First-principles data

Compound & Symmetry & Case & Functional & Remark & Result \\
\hline
bare diamond(100), with symmetric dimers (2×1) & - & surface C atom (bonded to H and 3 C; 0.1 Å above the adsorbate-free surface's top heavy atom) beside reacted MeOH (split into CH3O (on C) and H (on C)), coverage 0.99 per nm² & PBEsol ΔSCF on r2SCAN+rVV10 geometries & other products may be lower & EB(C 1s) (adsorbate-free surface E_vac = 0, calibrated to one experimental line) 290.55 eV; EB(C 1s) − EB(substrate C 1s) -0.52 eV \\
alpha-aluminium oxide & R3̄c, No. 167 & As_Al, net spin 0 μB at charge 0 and 1 μB at charge -1 & hybrid DFT (HSE06) & - & (−1/0) defect level above the top of the valence band 6.05 eV; (−1/0) defect level below the bottom of the conduction band 2.06 eV \\
bixbyite indium sesquioxide & - & Ge_In–Zn_In complex, charge +1, spin 1/2, on the In site with 6 O at a mean 2.18 Å and the In site with 6 O at a mean 2.19 Å, about C1 symmetry, nucleus: O with 1 Zn at 2.04 Å and 3 In at 2.24 to 2.27 Å, 2.61 Å from the atom with the most spin & DD-PBE0 on HSE06 geometries & a lower, rearranged state exists & a_iso(¹⁷O) -35.5 MHz; ¹⁷O anisotropic hfi parameter (A∥ − a)/2 -34.3 MHz; e²qQ/h for ¹⁷O -3.59 MHz; atomic spin population (Voronoi partitioning) 0.208 electrons \\
(Y, P) co-doped monoclinic Hf₀.₅Zr₀.₅O₂ (P21/c) with 6.25% Y and 6.25% P on the cation sites & - & stress-free, one quasi-random Hf14Zr14Y2P2O64 cell & r2SCAN+rVV10 & - & density (ρ) 7.410 g/cm^3; effective frequency of the polar lattice vibrations 343 1/cm \\